Simulation summary

Within DFT-HSE06, cubic LaGaF6 (#225) is found to have a formation enthalpy of -3.56 eV per atom.
Within PET-OMAD-S (machine-learned potential), trigonal AgScS2 (#156) is found to have a formation enthalpy of -1.26 eV per atom.
Within DFT-r2SCAN, Ge2Si5C (Cmm2) is found to have a formation enthalpy of 0.23 eV per atom.
Within WC, MoRh2Zn (I4/mmm) is found to have a formation enthalpy of -0.22 eV per atom.